DFT results

HSE06 hybrid DFT gives wurtsalt ZnZrN2 (space group P3m1) a theoretical bandgap energy of 3.17 eV.

GFN1-xTB (tight binding) predicts that BN (space group F-43m) (+1% biaxial strain in the (111) plane) has an E(ε) − E(0) of 3.753 meV/atom and a ⟨σ∥⟩ (tension positive) of 10.01 GPa.

r2SCAN-L predicts that Hg3S3TeZn (space group Pmn2_1, orthorhombic) (remark: doubtful: it includes the strain energy of another functional's geometry) has a formation energy of -0.30 eV per atom.

optB88-vdW gives BaLaFeO4 (space group I4mm) (remark: doubtful: it includes the strain energy of another functional's geometry) a formation energy of -2.79 eV per atom.

r2SCAN+D3(BJ)-ATM gives CdO2Sr (space group Pnma, orthorhombic) an electron effective mass of 0.29 m0.

PET-OMat-S (machine-learned potential) gives Cu3S4Sc (space group Cmmm, orthorhombic) a lowest q = 0 optical phonon frequency ν_opt (minus sign if imaginary) of -147.3 cm-1.

DFT (PBEsol) gives LaPt2ScZn (space group I-4m2, tetragonal) (-3% biaxial strain parallel to (001)) a density of states N(E) averaged over approximately EF ± 0.2 eV of 0.659 states/eV per atom, an E(ε) − E(0) of 15.79 meV/atom and a ⟨σ∥⟩ (tension positive) of -4.428 GPa.

LDA+SOC predicts that Sr4SeTe2S (space group Cmmm) (remark: doubtful) has an electron effective mass of 0.32 m0.

DFT-LDA gives Sc2InN3 (space group I4/mmm) (+1.5% biaxial strain in the (001) plane) an E(ε) − E(0) of 6.037 meV/atom and a ⟨σ∥⟩ (tension positive) of 5.839 GPa.

r2SCAN meta-GGA predicts that ScMoSnN (space group P-6m2) has a volume per atom of 15.5 A^3/atom.

PET-OMat-S (machine-learned potential) predicts that AlAs5In4 (space group I-4, tetragonal) has a compression modulus of 51 GPa.

PET-OMat-S (machine-learned potential) predicts that B2Fe2In (space group Cmmm, orthorhombic) has a volume per atom of 10.5 A^3/atom.

r2SCAN meta-GGA gives As2Ga3LiTe2 (space group P-4m2, tetragonal) (remark: without LO-TO splitting) a highest-frequency Γ mode without LO–TO splitting of 368 cm-1.

WC gives GeRu (space group P6/mmm, hexagonal) (cell parameters taken from FeGe) a density of states N(E) averaged over approximately EF ± 0.2 eV of 1.245 states/eV per atom, a spin polarization near EF of -8.30 % and a max. atomic spin moment ms of 0.273 Bohr magnetons.

DFT-LDA predicts that Ca2AgAlTe4 (space group I-42m) has an electron effective mass of 0.20 m0.

DFT (PBEsol) predicts that NS3Y4 (space group I4/mmm, tetragonal) has a density of states N(E) averaged over approximately EF ± 0.2 eV of 0.352 states/eV per atom, a GH of 67.06 GPa, a modulus of elasticity (Hill average) of 166.9 GPa, a c11 of 267.3 GPa, a c12 of 28.74 GPa and a c13 of 33.03 GPa.

PET-MAD-S 1.6 (machine-learned potential) predicts that BeHg4S3Te2 (space group R3m, rhombohedral) has a GH of 15.86 GPa, a modulus of elasticity (Hill average) of 43.03 GPa, a c11 of 69.42 GPa, a c12 of 39.03 GPa, a c13 of 35.72 GPa and a c33 of 92.33 GPa.

PET-OMat-S (machine-learned potential) gives AlMoN4W2 (space group P3m1, trigonal) a volume per atom of 11.6 A^3/atom.

SCAN gives Ag3Te2 (space group P4mm) a formation energy of -0.04 eV per atom.

r2SCAN meta-GGA gives HfTaO4 (space group I41md) a volume per atom of 12.2 A^3/atom.

PET-OMat-S (machine-learned potential) gives CNNb2Ti2 (space group Pm, monoclinic) a GH of 85.09 GPa, a modulus of elasticity (Hill average) of 223.4 GPa, a νH of 0.313, a polycrystalline longitudinal sound velocity of 7.002 km s⁻¹, a speed of sound (shear waves, polycrystal) of 3.655 km s⁻¹ and a θD from the mean sound velocity of 513.0 K.

r2SCAN meta-GGA predicts that CoAuAgIn2 (space group P3m1) (remark: without LO-TO splitting) has a highest-frequency Γ mode without LO–TO splitting of 196 cm-1.

DFT-LDA predicts that Pb7S2Se2Te3 (space group R-3m, rhombohedral) (remark: doubtful) has a harmonic average of the effective mass of holes over crystal directions of 0.130 m0.

r2SCAN meta-GGA gives AgAsGa2Te2 (space group I-4m2, tetragonal) (remark: doubtful: two programs disagree under PBEsol) a crystal density of 5.736 g cm⁻³.